Simulation summary

InGaZnO₄ (P2/m), pair made of hydrogen in an interstitial position and a vacancy on the oxygen sublattice (Hᵢ–V_O), with its cations ordered, on the O site with 3 In + 1 Zn neighbours at a mean 2.12 Å, net spin 1 μB at charge +2 and 0 μB at charge +1, in a metastable form at charge +1 by DD-r²SCAN (remark: one charge is never the lowest (negative U); the pair isn't bound at some charges; one vibration describes it poorly; such values missed their lab check) -> Huang–Rhys factor in charge state +2, starting from the geometry of charge state +1 60, effective mode energy in charge state +2, one-dimensional +2/+1 configuration coordinate 20 meV, Huang–Rhys factor in charge state +1, starting from the geometry of charge state +2 41, effective mode energy in charge state +1, one-dimensional +2/+1 configuration coordinate 18 meV, full width at half maximum of the emission band at 0 K for hole capture at charge +1 0.42 eV
quartz (SiO₂) (P3₂21), tellurium replacing oxygen (TeO), net spin 1 μB at charge +1 and 0 μB at charge 0 by HSE (remark: such values missed their lab check) -> reorganization energy in charge state +1, from the optimized geometry of charge state 0 0.92 eV, Huang–Rhys factor in charge state +1, starting from the geometry of charge state 0 20, effective mode energy in charge state +1, one-dimensional +1/0 configuration coordinate 35 meV, reorganization energy in charge state 0, from the optimized geometry of charge state +1 0.95 eV, Huang–Rhys factor in charge state 0, starting from the geometry of charge state +1 20, effective mode energy in charge state 0, one-dimensional +1/0 configuration coordinate 36 meV